Relaxed structures from a DFT study of Ru substituting for Ti at the coincidence interface of C54 TiSi2(001) with Ti-terminated TiN(111)

They can include metastable forms and reference structures, such as a clean host or a free molecule. Learned potentials proposed many of the starting structures, and made any amorphous part.

A periodic cell (N57RuSi84Ti117), relaxed in r2SCAN with the first 59 atoms held:
259
Lattice="11.873 4.1324 0 2.3153 12.3972 0 -0.4881 -0.3071 22.7451" pbc="T T T"
N 1.489 0.721 18.71
N 5.993 2.881 18.668
N 3.136 3.07 18.7
N 7.623 5.269 18.695
N 4.684 5.479 18.718
N 9.222 7.666 18.739
N 3.45 8.088 18.72
N 10.833 10.036 18.676
N 7.937 10.29 18.726
N 2.166 10.709 18.737
N 12.441 12.46 18.709
N 9.554 12.662 18.678
N 6.671 12.865 18.701
N 11.152 15.067 18.676
N 10.489 5.062 18.759
N 1.853 5.725 18.753
N 12.097 7.457 18.769
N 6.315 7.886 18.763
N 5.061 10.464 18.775
Ti 6.109 4.567 19.762
Ti 10.93 11.698 19.77
Ti 0.026 -0.016 19.913
Ti 4.564 2.109 19.883
Ti 1.655 2.391 19.912
Ti 8.968 4.285 19.94
Ti 7.717 6.919 19.888
Ti 4.81 7.104 19.927
Ti 12.232 9.164 19.925
Ti 9.324 9.356 19.869
Ti 3.497 9.743 19.923
Ti 8.077 11.992 19.931
Ti 5.141 12.143 19.874
Ti 12.467 14.15 19.894
Ti 9.672 14.332 19.906
Ti 3.227 4.673 19.955
Ti 10.572 6.721 20.025
Ti 1.941 7.447 19.95
Ti 6.492 9.552 20.028
Si 1.203 1.204 22.134
Si 3.486 2.709 22.093
Si 8.522 5.519 22.101
Si 6.182 6.657 22.086
Si 1.659 9.376 22.079
Si 10.833 9.557 22.088
Si 8.543 10.79 22.101
Si 3.856 11.013 22.117
Si 8.488 13.602 22.071
Si 10.798 15.091 22.109
Si 3.765 5.577 22.229
Si 1.316 6.602 22.236
Ti 6.071 3.892 22.257
Ti 1.279 3.96 22.319
Ti 10.782 3.991 22.339
Ti 3.899 8.213 22.34
Ti 8.494 8.15 22.325
Ti 6.212 12.269 22.303
Ti 10.915 12.4 22.256
Si 10.831 6.714 22.496
Si 6.184 9.599 22.482
Ti 5.419 2.254 1.527
Ti 12.554 14.648 1.532
Si 3.076 3.667 1.63
Si 7.856 3.654 1.594
Si 5.363 4.999 1.608
Ti 7.801 6.379 1.62
Si 3.032 9.101 1.64
Ti 10.179 10.516 1.602
Si 3.061 11.89 1.625
Si 12.607 11.912 1.599
Si 5.348 13.267 1.596
Si 10.111 13.258 1.581
Ti 0.706 2.224 1.717
Si 10.127 5.023 1.687
Ti 3.046 6.383 1.685
Si 5.478 7.763 1.709
Si 10.171 7.774 1.722
Si 7.801 9.113 1.715
Si 12.497 9.121 1.681
Ti 5.389 10.535 1.704
Si 7.842 11.867 1.653
Si 5.482 3.628 3.743
Si 10.209 11.932 3.741
Si 7.723 13.271 3.733
Si 12.483 13.274 3.738
Si 0.652 0.826 3.815
Ti 3.061 2.252 3.757
Si 0.713 3.648 3.794
Si 10.238 3.631 3.765
Si 3.025 4.988 3.792
Si 7.762 4.968 3.787
Ti 5.43 6.353 3.805
Ti 10.178 6.373 3.826
Si 7.832 7.75 3.812
Si 3.078 7.772 3.802
Si 5.395 9.117 3.809
Si 10.143 9.15 3.789
Ti 3.032 10.515 3.786
Ti 7.795 10.521 3.803
Ti 12.546 10.54 3.771
Si 5.444 11.937 3.799
Ti 10.14 14.649 3.755
Si 4.32 1.606 5.878
Si 1.842 2.904 5.897
Si 6.595 2.936 5.927
Ti 4.247 4.314 5.917
Ti 9.019 4.312 5.931
Si 1.886 5.72 5.89
Si 11.428 5.705 5.936
Si 8.937 7.03 5.949
Si 4.2 7.061 5.917
Ti 6.604 8.42 5.932
Ti 11.358 8.449 5.895
Ti 1.838 8.482 5.904
Si 4.254 9.841 5.918
Si 9.006 9.813 5.91
Si 6.559 11.179 5.905
Si 11.316 11.217 5.883
Ti 4.217 12.582 5.934
Ti 8.968 12.588 5.865
Si 11.389 13.992 5.911
Si 13.663 15.332 5.944
Si 6.669 5.677 5.961
Ti 1.891 4.3 7.994
Si 1.796 7.085 7.989
Si 11.314 7.088 8.034
Ti 4.218 8.454 8.042
Si 6.642 9.828 8.031
Si 11.356 9.852 7.98
Si 8.972 11.183 7.975
Ti 6.564 12.602 7.985
Si 9.041 13.952 8.008
Si 1.936 1.578 8.081
Si 4.212 2.938 8.086
Ti 11.432 4.337 8.107
Si 4.251 5.724 8.071
Si 9.059 5.702 8.093
Si 6.545 7.034 8.105
Ti 8.972 8.436 8.091
Si 1.949 9.861 8.11
Si 4.185 11.174 8.065
Ti 11.337 12.588 8.089
Si 11.273 15.308 8.086
Ti 6.619 4.297 8.18
Si 12.453 8.997 9.961
Si 7.778 11.873 9.954
Ti 0.569 2.195 10.133
Ti 5.568 2.23 10.112
Ti 2.847 6.288 10.1
Ti 5.463 10.541 10.138
Ti 10.184 10.482 10.114
Ru 12.603 14.805 10.051
Ti 7.779 6.184 10.18
Si 5.512 7.891 10.21
Si 2.92 3.499 10.332
Si 10.111 7.847 10.334
Si 3.069 8.895 10.284
Si 3.173 11.766 10.323
Si 5.569 13.316 10.317
Si 7.891 3.51 10.353
Si 10.218 4.952 10.358
Si 5.112 5.13 10.371
Si 7.836 9.076 10.356
Si 12.466 12.166 10.398
Si 9.99 13.04 10.399
Ti 12.174 9.102 12.416
Ti 8.101 11.951 12.424
Ti 4.445 2.157 12.529
Ti 8.973 4.338 12.53
Ti 3.293 4.788 12.515
Ti 10.581 6.655 12.495
Ti 4.839 7.089 12.491
Ti 1.976 7.414 12.521
Ti 6.436 9.509 12.518
Ti 3.575 9.846 12.525
Ti 5.14 12.142 12.529
Ti 12.558 14.099 12.525
Ti 9.685 14.367 12.519
Ti -0.074 0.025 12.562
Ti 1.652 2.389 12.567
Ti 6.189 4.512 12.552
Ti 7.723 6.971 12.648
Ti 9.338 9.303 12.572
Ti 10.945 11.733 12.562
N 2.987 1.413 13.732
N 0.119 1.662 13.731
N 4.621 3.823 13.707
N 1.729 4.065 13.668
N 9.103 6 13.749
N 6.218 6.205 13.723
N 3.338 6.442 13.722
N 10.724 8.366 13.708
N 4.941 8.81 13.693
N 2.092 9.056 13.703
N 12.346 10.772 13.675
N 9.438 10.992 13.705
N 6.571 11.209 13.672
N 3.662 11.462 13.743
N 11.059 13.4 13.717
N 8.173 13.606 13.691
N 12.666 15.767 13.73
N 7.506 3.599 13.763
N 7.83 8.626 13.763
Ti 5.979 2.876 14.925
Ti 3.106 3.097 14.943
Ti 4.728 5.49 14.937
Ti 1.837 5.699 14.912
Ti 12.098 7.45 14.926
Ti 3.456 8.103 14.938
Ti 10.846 10.056 14.914
Ti 7.939 10.277 14.935
Ti 5.066 10.488 14.936
Ti 2.191 10.703 14.949
Ti 12.458 12.455 14.926
Ti 9.559 12.66 14.917
Ti 6.675 12.869 14.914
Ti 11.18 15.055 14.947
Ti 1.489 0.706 14.954
Ti 10.48 5.058 14.96
Ti 7.602 5.275 14.963
Ti 9.223 7.674 14.971
Ti 6.327 7.883 14.965
N -0.011 -0.014 16.234
N 4.484 2.145 16.2
N 1.604 2.38 16.224
N 8.992 4.335 16.224
N 6.096 4.546 16.208
N 3.213 4.768 16.21
N 10.609 6.722 16.231
N 7.722 6.945 16.236
N 4.826 7.161 16.223
N 1.956 7.376 16.209
N 12.218 9.115 16.207
N 9.332 9.328 16.219
N 6.444 9.545 16.23
N 3.571 9.765 16.228
N 10.946 11.719 16.196
N 8.056 11.94 16.203
N 5.185 12.151 16.218
N 12.567 14.117 16.218
N 9.677 14.326 16.201
Ti 2.983 1.427 17.488
Ti 0.114 1.659 17.527
Ti 7.492 3.607 17.465
Ti 4.591 3.826 17.471
Ti 1.723 4.047 17.512
Ti 9.106 5.997 17.519
Ti 6.205 6.221 17.485
Ti 3.338 6.425 17.504
Ti 10.726 8.386 17.506
Ti 7.817 8.602 17.526
Ti 4.95 8.831 17.532
Ti 2.057 9.043 17.496
Ti 12.335 10.779 17.475
Ti 9.439 10.983 17.463
Ti 6.563 11.205 17.511
Ti 3.682 11.435 17.497
Ti 11.063 13.392 17.468
Ti 8.186 13.603 17.472
Ti 12.684 15.788 17.513

A periodic cell (N57RuSi84Ti117), relaxed in r2SCAN with the first 59 atoms held:
259
Lattice="11.873 4.1324 0 2.3153 12.3972 0 -0.4881 -0.3071 22.7451" pbc="T T T"
N 1.489 0.721 18.71
N 5.993 2.881 18.668
N 3.136 3.07 18.7
N 7.623 5.269 18.695
N 4.684 5.479 18.718
N 9.222 7.666 18.739
N 3.45 8.088 18.72
N 10.833 10.036 18.676
N 7.937 10.29 18.726
N 2.166 10.709 18.737
N 12.441 12.46 18.709
N 9.554 12.662 18.678
N 6.671 12.865 18.701
N 11.152 15.067 18.676
N 10.489 5.062 18.759
N 1.853 5.725 18.753
N 12.097 7.457 18.769
N 6.315 7.886 18.763
N 5.061 10.464 18.775
Ti 6.109 4.567 19.762
Ti 10.93 11.698 19.77
Ti 0.026 -0.016 19.913
Ti 4.564 2.109 19.883
Ti 1.655 2.391 19.912
Ti 8.968 4.285 19.94
Ti 7.717 6.919 19.888
Ti 4.81 7.104 19.927
Ti 12.232 9.164 19.925
Ti 9.324 9.356 19.869
Ti 3.497 9.743 19.923
Ti 8.077 11.992 19.931
Ti 5.141 12.143 19.874
Ti 12.467 14.15 19.894
Ti 9.672 14.332 19.906
Ti 3.227 4.673 19.955
Ti 10.572 6.721 20.025
Ti 1.941 7.447 19.95
Ti 6.492 9.552 20.028
Si 1.203 1.204 22.134
Si 3.486 2.709 22.093
Si 8.522 5.519 22.101
Si 6.182 6.657 22.086
Si 1.659 9.376 22.079
Si 10.833 9.557 22.088
Si 8.543 10.79 22.101
Si 3.856 11.013 22.117
Si 8.488 13.602 22.071
Si 10.798 15.091 22.109
Si 3.765 5.577 22.229
Si 1.316 6.602 22.236
Ti 6.071 3.892 22.257
Ti 1.279 3.96 22.319
Ti 10.782 3.991 22.339
Ti 3.899 8.213 22.34
Ti 8.494 8.15 22.325
Ti 6.212 12.269 22.303
Ti 10.915 12.4 22.256
Si 10.831 6.714 22.496
Si 6.184 9.599 22.482
Ti 5.423 2.255 1.527
Ti 12.556 14.65 1.534
Si 3.077 3.665 1.634
Si 7.861 3.657 1.593
Si 5.366 5 1.605
Ti 7.802 6.383 1.624
Si 3.033 9.105 1.64
Ti 10.184 10.516 1.6
Si 3.065 11.892 1.625
Si 7.85 11.866 1.648
Si 12.609 11.912 1.597
Si 5.345 13.273 1.593
Si 10.114 13.26 1.581
Ti 0.706 2.226 1.715
Si 10.129 5.027 1.691
Ti 3.05 6.383 1.686
Si 5.481 7.767 1.705
Si 10.173 7.774 1.723
Si 7.805 9.12 1.721
Si 12.5 9.118 1.683
Ti 5.394 10.541 1.707
Si 5.489 3.634 3.741
Si 10.224 11.932 3.732
Si 7.725 13.269 3.731
Si 12.493 13.278 3.74
Si 0.646 0.829 3.813
Ti 3.067 2.242 3.766
Si 0.724 3.646 3.794
Si 10.239 3.633 3.773
Si 3.038 4.984 3.792
Si 7.768 4.971 3.788
Ti 5.438 6.357 3.796
Ti 10.184 6.375 3.836
Si 3.088 7.773 3.796
Si 7.837 7.757 3.818
Si 5.399 9.121 3.811
Si 10.158 9.15 3.784
Ti 3.033 10.52 3.787
Ti 7.801 10.54 3.814
Ti 12.558 10.539 3.772
Si 5.448 11.949 3.804
Ti 10.145 14.648 3.752
Si 4.35 1.633 5.903
Si 1.852 2.887 5.896
Si 6.59 2.927 5.91
Ti 4.258 4.303 5.919
Ti 9.007 4.311 5.942
Si 1.898 5.711 5.889
Si 4.216 7.059 5.909
Ti 11.366 8.438 5.895
Ti 1.857 8.481 5.898
Ti 6.617 8.455 5.944
Si 9.003 9.803 5.893
Si 4.27 9.861 5.904
Si 6.536 11.182 5.941
Si 11.329 11.218 5.877
Ti 4.207 12.572 5.932
Ti 8.986 12.598 5.852
Si 11.399 13.997 5.899
Si 13.662 15.332 5.947
Si 6.67 5.698 5.957
Si 11.432 5.688 5.957
Si 8.945 7.031 5.958
Si 9.094 11.155 7.925
Ti 1.908 4.286 7.992
Si 1.819 7.066 7.991
Si 11.323 7.092 8.05
Ti 4.253 8.461 8.024
Si 11.386 9.843 7.978
Ru 6.564 12.654 7.956
Si 9.027 13.943 8.002
Si 1.954 1.551 8.082
Si 4.224 2.973 8.09
Si 4.269 5.735 8.055
Si 9.051 5.708 8.114
Si 6.552 7.047 8.101
Ti 8.989 8.452 8.085
Si 1.918 9.826 8.094
Si 6.662 9.815 8.054
Si 4.197 11.166 8.066
Ti 11.358 12.591 8.071
Si 11.313 15.321 8.101
Ti 6.598 4.306 8.161
Ti 11.435 4.308 8.161
Si 7.83 11.884 9.854
Si 12.492 9.05 9.958
Ti 0.625 2.233 10.124
Ti 5.575 2.256 10.1
Ti 2.904 6.3 10.098
Ti 10.167 10.505 10.09
Ti 5.508 10.562 10.123
Ti 7.782 6.28 10.189
Si 5.503 7.937 10.223
Si 3.039 8.935 10.222
Ti 12.588 14.757 10.179
Si 2.934 3.517 10.324
Si 7.85 3.584 10.331
Si 10.163 7.863 10.315
Si 7.842 9.142 10.349
Si 3.313 11.825 10.343
Si 12.482 11.973 10.34
Si 10.108 13.12 10.338
Si 5.541 13.358 10.274
Si 10.191 5.064 10.362
Si 5.157 5.155 10.361
Ti 12.168 9.114 12.405
Ti 8.077 11.944 12.365
Ti -0.086 0.028 12.547
Ti 4.444 2.148 12.513
Ti 8.992 4.33 12.525
Ti 6.194 4.51 12.548
Ti 3.294 4.786 12.514
Ti 10.581 6.673 12.505
Ti 4.846 7.082 12.489
Ti 1.981 7.426 12.507
Ti 6.424 9.492 12.513
Ti 3.561 9.859 12.488
Ti 10.938 11.746 12.535
Ti 5.136 12.143 12.499
Ti 9.691 14.378 12.491
Ti 1.644 2.393 12.575
Ti 9.333 9.307 12.552
Ti 7.723 6.957 12.679
Ti 12.555 14.097 12.675
N 2.985 1.41 13.723
N 0.116 1.665 13.734
N 4.623 3.817 13.7
N 1.728 4.072 13.662
N 6.217 6.199 13.732
N 3.338 6.443 13.718
N 10.721 8.374 13.705
N 4.935 8.806 13.686
N 2.107 9.05 13.716
N 12.344 10.779 13.667
N 9.433 10.999 13.682
N 6.565 11.206 13.654
N 3.658 11.465 13.733
N 11.037 13.392 13.734
N 8.17 13.597 13.665
N 7.512 3.595 13.759
N 9.107 5.998 13.759
N 7.829 8.627 13.756
N 12.671 15.783 13.764
Ti 1.489 0.706 14.946
Ti 5.977 2.87 14.913
Ti 3.105 3.097 14.938
Ti 4.73 5.488 14.938
Ti 1.836 5.701 14.906
Ti 12.1 7.46 14.928
Ti 3.45 8.108 14.935
Ti 10.844 10.059 14.901
Ti 7.935 10.276 14.922
Ti 5.066 10.486 14.921
Ti 12.456 12.444 14.945
Ti 9.555 12.663 14.906
Ti 6.673 12.868 14.9
Ti 10.479 5.06 14.964
Ti 7.602 5.269 14.965
Ti 9.222 7.681 14.974
Ti 6.325 7.885 14.966
Ti 2.197 10.704 14.966
Ti 11.171 15.055 14.966
N -0.008 -0.011 16.238
N 4.483 2.143 16.193
N 1.604 2.381 16.222
N 8.992 4.337 16.231
N 6.094 4.543 16.207
N 3.212 4.767 16.206
N 10.61 6.725 16.232
N 7.721 6.945 16.236
N 4.828 7.157 16.224
N 1.959 7.374 16.212
N 12.216 9.119 16.206
N 9.33 9.333 16.214
N 6.444 9.547 16.226
N 3.576 9.764 16.229
N 10.938 11.718 16.195
N 8.051 11.938 16.197
N 5.185 12.151 16.21
N 12.567 14.118 16.227
N 9.67 14.322 16.201
Ti 2.984 1.427 17.485
Ti 0.115 1.661 17.527
Ti 7.489 3.606 17.465
Ti 4.59 3.824 17.468
Ti 1.723 4.048 17.512
Ti 9.105 5.999 17.522
Ti 6.207 6.22 17.488
Ti 3.337 6.424 17.502
Ti 10.726 8.388 17.504
Ti 7.816 8.603 17.525
Ti 4.951 8.83 17.529
Ti 2.058 9.042 17.501
Ti 12.334 10.779 17.47
Ti 9.438 10.982 17.458
Ti 6.561 11.205 17.507
Ti 3.685 11.435 17.496
Ti 11.06 13.391 17.471
Ti 8.184 13.602 17.468
Ti 12.685 15.79 17.519

A periodic cell (N57RuSi84Ti117), relaxed in r2SCAN with the first 59 atoms held:
259
Lattice="11.873 4.1324 0 2.3153 12.3972 0 -0.4881 -0.3071 22.7451" pbc="T T T"
N 1.489 0.721 18.71
N 5.993 2.881 18.668
N 3.136 3.07 18.7
N 7.623 5.269 18.695
N 4.684 5.479 18.718
N 9.222 7.666 18.739
N 3.45 8.088 18.72
N 10.833 10.036 18.676
N 7.937 10.29 18.726
N 2.166 10.709 18.737
N 12.441 12.46 18.709
N 9.554 12.662 18.678
N 6.671 12.865 18.701
N 11.152 15.067 18.676
N 10.489 5.062 18.759
N 1.853 5.725 18.753
N 12.097 7.457 18.769
N 6.315 7.886 18.763
N 5.061 10.464 18.775
Ti 6.109 4.567 19.762
Ti 10.93 11.698 19.77
Ti 0.026 -0.016 19.913
Ti 4.564 2.109 19.883
Ti 1.655 2.391 19.912
Ti 8.968 4.285 19.94
Ti 7.717 6.919 19.888
Ti 4.81 7.104 19.927
Ti 12.232 9.164 19.925
Ti 9.324 9.356 19.869
Ti 3.497 9.743 19.923
Ti 8.077 11.992 19.931
Ti 5.141 12.143 19.874
Ti 12.467 14.15 19.894
Ti 9.672 14.332 19.906
Ti 3.227 4.673 19.955
Ti 10.572 6.721 20.025
Ti 1.941 7.447 19.95
Ti 6.492 9.552 20.028
Si 1.203 1.204 22.134
Si 3.486 2.709 22.093
Si 8.522 5.519 22.101
Si 6.182 6.657 22.086
Si 1.659 9.376 22.079
Si 10.833 9.557 22.088
Si 8.543 10.79 22.101
Si 3.856 11.013 22.117
Si 8.488 13.602 22.071
Si 10.798 15.091 22.109
Si 3.765 5.577 22.229
Si 1.316 6.602 22.236
Ti 6.071 3.892 22.257
Ti 1.279 3.96 22.319
Ti 10.782 3.991 22.339
Ti 3.899 8.213 22.34
Ti 8.494 8.15 22.325
Ti 6.212 12.269 22.303
Ti 10.915 12.4 22.256
Si 10.831 6.714 22.496
Si 6.184 9.599 22.482
Ti 5.44 2.273 1.525
Ti 12.575 14.666 1.537
Si 3.099 3.687 1.627
Si 7.88 3.672 1.588
Si 5.386 5.016 1.608
Ti 7.823 6.398 1.621
Si 3.052 9.124 1.641
Ti 10.202 10.533 1.604
Si 3.083 11.914 1.624
Si 7.865 11.886 1.647
Si 12.626 11.928 1.601
Si 5.368 13.286 1.601
Si 10.133 13.273 1.587
Ti 0.727 2.248 1.722
Si 10.151 5.044 1.698
Ti 3.069 6.402 1.685
Si 5.501 7.785 1.7
Si 10.194 7.793 1.726
Si 7.824 9.135 1.717
Si 12.523 9.14 1.696
Ti 5.411 10.557 1.703
Si 5.534 3.651 3.737
Si 10.27 11.95 3.745
Si 7.775 13.296 3.725
Si 0.697 0.851 3.828
Ti 3.107 2.276 3.758
Si 0.764 3.671 3.811
Si 10.291 3.653 3.776
Si 3.073 5.01 3.794
Si 7.82 4.99 3.787
Ti 5.485 6.378 3.797
Ti 10.234 6.395 3.843
Si 3.126 7.8 3.79
Si 7.889 7.772 3.813
Si 5.448 9.144 3.804
Si 10.202 9.169 3.798
Ti 3.079 10.54 3.786
Ti 7.851 10.545 3.8
Ti 12.601 10.563 3.79
Si 5.486 11.961 3.795
Si 12.536 13.299 3.75
Ti 10.191 14.674 3.751
Si 4.376 1.637 5.86
Si 1.904 2.928 5.919
Si 6.665 2.976 5.919
Ti 4.311 4.349 5.906
Ti 9.078 4.352 5.944
Si 1.96 5.739 5.915
Si 6.737 5.723 5.946
Si 4.267 7.106 5.897
Ti 1.916 8.507 5.906
Ti 6.673 8.465 5.921
Ti 11.423 8.484 5.917
Si 4.319 9.881 5.902
Si 9.076 9.851 5.909
Si 6.63 11.223 5.894
Si 11.37 11.227 5.916
Ti 4.279 12.617 5.942
Ti 9.03 12.63 5.855
Si 11.448 14.029 5.904
Si 11.495 5.729 5.975
Si 9.006 7.079 5.966
Si 13.731 15.36 5.959
Si 4.311 2.976 8.045
Ti 1.968 4.328 8.033
Si 4.387 5.778 8.02
Si 1.844 7.109 8.038
Ti 4.363 8.489 8.014
Si 6.747 9.894 8.005
Si 9.098 11.235 7.961
Ti 6.655 12.646 7.964
Si 9.111 13.982 7.998
Si 2.007 1.595 8.111
Si 9.131 5.743 8.109
Si 6.645 7.074 8.091
Si 11.395 7.129 8.055
Ti 9.085 8.506 8.112
Si 2.019 9.847 8.097
Si 11.526 9.878 8.06
Si 4.277 11.199 8.059
Ti 11.44 12.634 8.071
Si 11.37 15.348 8.101
Ti 11.496 4.339 8.173
Ti 6.669 4.359 8.159
Ru 3.113 6.457 9.949
Si 7.93 11.957 9.911
Ti 5.632 2.302 10.094
Ti 0.667 2.394 10.146
Ti 5.572 10.582 10.114
Ti 10.259 10.559 10.135
Si 1.027 5.166 10.178
Ti 7.887 6.314 10.183
Si 5.707 7.984 10.231
Si 3.178 8.895 10.234
Ti 12.715 14.832 10.171
Si 3.095 3.353 10.297
Si 7.926 3.608 10.316
Si 5.151 5.179 10.319
Si 3.397 11.916 10.347
Si 12.495 12.133 10.344
Si 5.735 13.25 10.325
Si 10.215 13.202 10.326
Si 10.268 5.104 10.375
Si 10.211 7.935 10.354
Si 7.922 9.221 10.37
Ti 3.231 4.789 12.45
Ti 4.821 7.105 12.448
Ti 8.065 11.93 12.396
Ti -0.089 0.017 12.545
Ti 4.439 2.154 12.506
Ti 8.998 4.338 12.526
Ti 6.177 4.516 12.517
Ti 10.574 6.669 12.512
Ti 1.971 7.377 12.46
Ti 12.101 9.063 12.499
Ti 6.427 9.501 12.525
Ti 3.551 9.859 12.498
Ti 5.135 12.137 12.543
Ti 9.682 14.379 12.494
Ti 1.633 2.373 12.582
Ti 9.325 9.313 12.582
Ti 10.944 11.731 12.554
Ti 12.545 14.071 12.642
Ti 7.703 6.968 12.664
N 2.982 1.41 13.727
N 0.106 1.653 13.744
N 7.503 3.601 13.74
N 4.596 3.831 13.667
N 1.712 4.056 13.667
N 6.193 6.203 13.704
N 3.322 6.43 13.674
N 10.689 8.352 13.745
N 4.922 8.804 13.679
N 2.088 9.026 13.695
N 12.336 10.764 13.669
N 9.427 11 13.704
N 6.559 11.202 13.681
N 3.647 11.457 13.74
N 11.03 13.39 13.733
N 8.164 13.601 13.669
N 9.089 6.001 13.758
N 7.818 8.623 13.766
N 12.664 15.768 13.754
Ti 5.97 2.88 14.903
Ti 3.093 3.098 14.933
Ti 4.713 5.488 14.905
Ti 1.823 5.694 14.908
Ti 12.091 7.447 14.949
Ti 3.435 8.097 14.917
Ti 10.834 10.057 14.928
Ti 7.926 10.273 14.939
Ti 5.053 10.478 14.929
Ti 12.443 12.432 14.941
Ti 9.549 12.663 14.911
Ti 6.671 12.874 14.91
Ti 1.482 0.695 14.956
Ti 10.469 5.053 14.96
Ti 7.585 5.267 14.954
Ti 9.213 7.675 14.984
Ti 6.311 7.879 14.963
Ti 2.189 10.7 14.959
Ti 11.163 15.056 14.957
N -0.016 -0.018 16.236
N 4.478 2.147 16.191
N 1.603 2.376 16.225
N 8.983 4.335 16.224
N 6.084 4.546 16.196
N 3.208 4.766 16.199
N 10.601 6.717 16.239
N 7.709 6.941 16.235
N 4.817 7.154 16.215
N 1.953 7.369 16.206
N 12.213 9.114 16.213
N 9.321 9.328 16.226
N 6.437 9.542 16.231
N 3.568 9.756 16.223
N 10.935 11.72 16.201
N 8.048 11.939 16.204
N 5.181 12.148 16.215
N 12.56 14.113 16.219
N 9.662 14.327 16.197
Ti 2.982 1.428 17.488
Ti 0.112 1.658 17.528
Ti 7.485 3.606 17.462
Ti 4.588 3.826 17.462
Ti 1.722 4.046 17.514
Ti 9.1 5.995 17.52
Ti 6.2 6.217 17.482
Ti 3.336 6.423 17.496
Ti 10.723 8.386 17.51
Ti 7.812 8.601 17.529
Ti 4.947 8.828 17.528
Ti 2.056 9.039 17.495
Ti 12.334 10.778 17.474
Ti 9.436 10.983 17.462
Ti 6.557 11.205 17.509
Ti 3.681 11.432 17.498
Ti 11.057 13.392 17.471
Ti 8.182 13.604 17.469
Ti 12.682 15.787 17.517
